DFT results

Within PET-OMat-S (machine-learned potential), a MgLa₂(1 0 0) slab (Cmcm) (t_film = 5.7 Å) is found to have a surface energy of 0.70 J/m². Va_Ti× in Ti₂V₃Fe (R3̄m) (24-atom simulation cell, with respect to the elemental phases) was studied in optB88-vdW (remark: doubtful: it includes the strain energy of another functional's geometry), where its defect formation energy equals 4.38 eV. Within rVV10, Te substituting for S (site 2 of 3) in In2S3 (P1) (1 in 21) is found to have a substitution energy of 1.07 eV. Within r²SCAN+D4, CsHgBrI2 (P21/m) (remark: doubtful: it includes the strain energy of another functional's geometry) is found to have an energy of formation of -1.20 eV per atom. Within HSE06 hybrid DFT, P_O in Ba₂SrSeO₆ (Fm3̄m) (1 of 24 replaced) is found to have a calculated widest gap near the Fermi level of 1.881 eV, a calculated gap between filled and empty levels of 0.920 eV, a net spin moment of the cell of 1 μB and a largest spin moment on one atom of 0.337 μB. V substituting for Ge in thortveitite-type Sc2Ge2O7 (C2/m) (25% V) was studied in optB88-vdW (remark: doubtful), where its calculated widest gap near the Fermi level equals 2.993 eV. A neutral Al vacancy (next to 1 As and 3 P) in Al8P6AsSb (Amm2) (32-atom cell) was studied in DFT-LDA, where its calculated widest gap near the Fermi level equals 0.806 eV and its calculated gap between filled and empty levels equals 0.000 eV. Within RS-DDH, As_P in K₃CaHP₂O₈ (C2/m) (1 of 8 replaced) is found to have a calculated widest gap near the Fermi level of 8.738 eV and a calculated gap between filled and empty levels of 8.738 eV. BaSrTi₂O₆ (BST 50/50) (Fm3̄m) was studied in DFT (PBEsol), where its volume equals 12.2 Å³ per atom. Within DFT (PBEsol), Na₂TiTeO₆ (R3̄) is found to have an elastic constant C13 of 84.47 GPa, an elastic constant C33 of 265.0 GPa, an elastic constant C44 of 57.40 GPa, a Poisson's ratio (Hill average) of 0.277, a longitudinal speed of sound in a polycrystal of 7.327 km/s and a transverse speed of sound in a polycrystal of 4.070 km/s. A neutral Sn vacancy (4-fold site) in Pd2Sn4Sb (R-3m) (28-atom cell, from the pure elements) was studied in DFT (PBEsol), where its defect formation energy equals 0.97 eV. Within MACE-MPA-0 (machine-learned potential), the (0 1 0) surface plane of NaO (disodium peroxide) (Immm) (t_film = 12.1 Å) is found to have a surface energy of 0.40 J/m². a CdZn₄S₃Se₂(1 0 0) slab (I4̄m2) (t_film = 7.8 Å) was studied in HSE06 hybrid DFT, where its calculated smallest direct gap equals 2.654 eV. Within r²SCAN+rVV10, Pb substituting for Ga (site 2 of 2) in CaGa4O7 (C2/c) (1 in 8) is found to have a substitution energy of 3.90 eV. Within PET-OMat-S (machine-learned potential), Cd4HgS3Te2 (Cm) (remark: without LO-TO splitting) is found to have a top optical phonon of 260 cm⁻¹. Ag substituting for Cd (site 2 of 2) in AcCd2BiO6 (R3) (1 in 6) was studied in r2SCAN meta-GGA, where its calculated widest gap near the Fermi level equals 1.814 eV and its calculated gap between filled and empty levels equals 0.000 eV.